{"compound": "melt-quenched amorphous Al₀.₃₆Zr₀.₃₃Hf₀.₃₁Ox", "method": "r²SCAN", "remark": "a learned potential made the glass", "ε(0)": 16.488}
{"compound": "melt-quenched amorphous Ge–As–Se–S (24 at.% Ge, 22 at.% As, 25 at.% Se and 29 at.% S)", "method": "r²SCAN", "remark": "a learned potential made the glass", "ε(0)": 9.528}